Calculated properties

1. K2CaI3Br (Cm): r2SCAN mean nearest-neighbour (NN) separation for bromine 2.938 angstrom, mean nearest-neighbour (NN) separation for iodine 3.121 angstrom
2. CaTlInBr4 (Cm): r2SCAN mean nearest-neighbour (NN) separation for bromine 2.891 angstrom